First-principles data

r²SCAN predicts that tetragonal Mg₃YPd₄ (P4/mmm, No. 123) has a formation energy of -0.75 eV/atom.
PET-OMat-S (machine-learned potential) gives Ba3Bi2 (P-3m1) a formation energy of -0.88 eV/atom.
HSE predicts that orthorhombic Hf₂ZrGa₃ (Cmmm, No. 65) has a formation energy of -0.49 eV/atom.
vdW-DF-cx gives tetragonal MgYSc₂O (P4/mmm, No. 123) a formation energy of -1.31 eV/atom.
PET-OMat-S (machine-learned potential) gives hexagonal CuInSn (P6₃mc, No. 186) a formation energy of 0.06 eV/atom.
r²SCAN+D3(BJ) predicts that Al2TeS4 (C2/m) has a formation energy of -0.91 eV/atom.
PET-MAD-S 1.6+D3(BJ) (machine-learned potential) predicts that monoclinic SbBiTeSe₂ (Cm, No. 8) has a formation energy of -0.30 eV/atom.
optB88-vdW predicts that orthorhombic Lu₂Ni₂Al (Immm, No. 71) (remark: doubtful: it includes the strain energy of another functional's geometry) has a formation energy of -0.62 eV/atom.
DFT-LDA gives Zr3As (Pm-3n) a formation energy of -0.50 eV/atom.
LAK gives rhombohedral K₂BaSrI₆ (R3, No. 146) (remark: doubtful: it includes the strain energy of another functional's geometry) a formation energy of -2.00 eV/atom.
HSE predicts that orthorhombic KLi₂Sb (Pmmn, No. 59) has a formation energy of -0.65 eV/atom.
HSE gives cubic CaLiLuIn (F4̄3m, No. 216) a formation energy of -0.30 eV/atom.